[TM] FrKLaAgCl6 [F-43m, no. 216]: direction-averaged hole mass mh (harmonic mean) = 0.931 m0, optical transition energy (median) = 8.553 eV
[DFT (PBEsol)] KNaTa2O6 [Amm2], +3% biaxial strain in the (001) plane: calculated smallest direct gap = 2.206 eV
[PET-OMat-S (machine-learned potential)] Y2WCo2 [Immm, no. 71]: average volume per atom = 19 Å^3/atom
[DFT (LDA)] Y2MnS4 [Fd-3m, no. 227]: direction-averaged hole mass mh (harmonic mean) = 0.344 m0, maximum spin magnetic moment on a single atom = 4.010 μ_B, magnetocrystalline anisotropy per atom (positive favours an easy axis over an easy plane) = 0.000 meV/atom, magnetocrystalline anisotropy constant K (K > 0 for an easy axis) = 0.000 MJ/m³, local orbital moment on the most magnetic species = 0.006 μ_B